Calculated properties

With RPBE//r2SCAN+rVV10, we obtain for the reaction F* + SiF3* → SiF4 (ligand's removal by a reducing agent's fragment; following SiF4 → SiF3* + F*; the grafted Si is bonded to two Cu of the surface) on bare Cu(111) (0.88 nm² cell) (remark: not checked against measurements; includes a rearrangement after desorption) a product desorption energy of -1.66 eV.

Calculations on the ligand transfer F* + SiHCl3 → Cl* + SiHFCl2, which hands Cl to a top Zn atom (originally bonded to 4 F and 1 O) on fluorinated wurtzite ZnO(10-10) with 11.9 F/nm² (simulation cell with a 1.34 nm² cross-section parallel to the surface) with ωB97M-V//r2SCAN+rVV10 (remark: not checked against measurements; includes a rearrangement after desorption; the by-product is still bonded; the ligand ends on another atom; the surface is metastable, as it has a lower form) yield an E_des of the gaseous product of -0.76 eV.

With rev-vdW-DF2//r2SCAN+rVV10, we obtain for the etch step (*O)SiF3 + CHF3(g) → *OCHF2 + SiF4(g) (CHF3 breaking the last Si-O back bond; once the site has reacted with 2 HF) on a-SiO2 surface with OH coverage of 4.1 nm⁻² (Si center with bond distances of 1.56, 1.57 and 1.57 Å to F and 1.60 Å to O before reaction, 1.60 Å bond cleaved, 1.45 nm² simulation cell) (remark: not checked against measurements; a better way to the gas may need less; one patch of a glass that a learned potential made; one site of one small amorphous model; the surface is metastable, as it has a lower form) a desorption energy of the gas-phase product of 0.24 eV.

Calculations on the etch step *Zn + *SH + HCl(g) → *Zn-Cl + H2S(g) (HCl turning SH into H2S) on zinc-blende ZnS(110) with H2S at 1:1 to the top-layer Zn, one third of it dissociated into SH and H (simulation cell with a 1.22 nm² cross-section parallel to the surface) with ωB97M-V//r2SCAN+rVV10 (remark: not checked against measurements; includes a rearrangement after desorption; the product is barely a minimum; the reference surface relaxed to a lower form) yield an E_des of the gaseous product of -0.52 eV.

Calculations on the reaction O-H* + Zr(NMe2)4 → O-Zr(NMe2)3* + HNMe2 (first ligand exchange) on hydroxylated m-HfO2(-111) surface bearing 2.3 terminal and 2.3 bridging OH plus 2.3 H2O per nm² (cell cross-section 1.31 nm² parallel to the surface) with ωB97M-V//r2SCAN+rVV10 (remark: not checked against measurements; includes a rearrangement after desorption; other bonds change too) yield a product desorption energy of -0.19 eV.

Calculations on the etch step *RuO + *O → RuO2(g) (the Ru is an adatom, and takes O from the terrace) on Ru(10-10) with a terrace O density of 9.8 per nm² (simulation cell with a 0.92 nm² cross-section parallel to the surface) with rev-vdW-DF2//r2SCAN+rVV10 (remark: not checked against measurements; a structure isn't fully relaxed; its electronic state is in doubt; r2SCAN+rVV10's magnetism here may be an artefact; the open-shell product is less sure) yield an E_des of the gaseous product of 2.66 eV and an energy to desorb the gaseous product from its lowest-energy adsorbed form found of 4.06 eV.

Calculations on the etch step *Ga + *OH + HI(g) → *Ga-I + H2O(g) (HI turning OH into H2O) on hydroxylated β-Ga2O3(010), with 5.8 terminal OH and 5.8 bridging OH per nm² (1.37 nm² cell) with HSE06-D3(BJ)//r2SCAN+rVV10 (remark: not checked against measurements; a better way to the gas may need less) yield a desorption energy of the gas-phase product of 1.25 eV.

With rev-vdW-DF2//r2SCAN+rVV10, we obtain for the ligand transfer Cl* + HI → I* + HCl, which hands I to a top Mg atom (originally bonded to 5 Cl) on MgCl2(10-14) (simulation cell with a 1.56 nm² cross-section parallel to the surface) (remark: not checked against measurements; includes a rearrangement after desorption) an E_des of the gaseous product of -0.17 eV.

With r2SCAN+rVV10, we obtain for the reaction O-H* + InMe3 → O-InMe2* + CH4 (first ligand exchange) on hydroxylated α-Al2O3(0001), with 5.1 terminal OH and 5.1 bridging OH per nm² (1.37 nm² cell) (remark: not checked against measurements; includes a rearrangement after desorption) a gaseous product desorption energy of -0.44 eV.

With r2SCAN+rVV10, we obtain for the reaction N-H* + Hf(NEtMe)4 → N-Hf(NEtMe)3* + HNEtMe (first ligand exchange) on TiN(111) terminated by a full NH layer at the next N lattice sites (cell cross-section 0.93 nm² parallel to the surface) (remark: not checked against measurements; includes a rearrangement after desorption) a product desorption energy of -0.66 eV.

With RPBE//r2SCAN+rVV10, we obtain for the etch step (*Si)2SiI2 → the surface without it + SiI2(g) (SiI2 leaving; once the site has reacted with 1 HI) on Si(111) with a monolayer of H (one on each outermost Si atom) (computational cell spanning 1.15 nm² in the surface plane) (remark: r2SCAN+rVV10 missed its lab check on desorption; the product is barely a minimum) a desorption energy of the gas-phase product of -0.43 eV.

Calculations on the etch step (*Ge)GeBr3 + Br(g) → *Ge• + GeBr4(g) (Br• breaking the last Ge-Ge back bond; once the site has reacted with 2 HBr) on H-terminated Ge(100)-(2×1), one H per dimer atom (simulation cell with a 1.28 nm² cross-section parallel to the surface) with HSE06-D3(BJ)//r2SCAN+rVV10 (remark: not checked against measurements; a structure isn't fully relaxed; its electronic state is in doubt) yield an E_des of the gaseous product of 0.71 eV.

Calculations on the etch step (*GeH)(*Si)2Si(OH) + HF(g) + HF(g) → (*GeH)(*Si)SiF(OH) + *SiH + HF(g) (HF breaking the Si-Si back bond, with a second HF as the proton's relay) on Si0.5Ge0.5(100) with each Si–Ge dimer capped by OH at Si and H at Ge, alternating sides along the row (Si site, nearest neighbors before the step: O 1.66 Å, Si 2.35 Å, Si 2.36 Å, Ge 2.47 Å, bond broken: 2.35 Å, cell area: 1.22 nm²) with HSE06-D3(BJ)//r2SCAN+rVV10 with a ωB97M-V cluster correction (remark: not checked against measurements; a better way to the gas may need less; one random arrangement of the alloy) yield a desorption energy of the gas-phase product of 0.49 eV.

Calculations on the etch step *PH2 + *PH → *P + PH3(g) (PH3 forming from PH2 and a neighbouring PH; once the site has reacted with 3 HF) on adsorbate-free GaP(110) (computational cell spanning 1.25 nm² in the surface plane) with HSE06-D3(BJ)//r2SCAN+rVV10 (remark: not checked against measurements; a better way to the gas may need less; the product's form varies between like surfaces) yield a desorption energy of the gas-phase product of 1.50 eV.

Calculations on the etch step (*C)3Si• + Br2(g) → (*C)3SiBr + Br(g) (the dangling bond taking Br from Br2) on hydrogen-terminated 4H-SiC(0001) with one Si-H bond per top-layer Si atom (computational cell spanning 0.98 nm² in the surface plane) with HSE06-D3(BJ)//r2SCAN+rVV10 (remark: not checked against measurements; on the hexagonally stacked one of this polytype's two terraces) yield a desorption energy of the gas-phase product of 0.35 eV.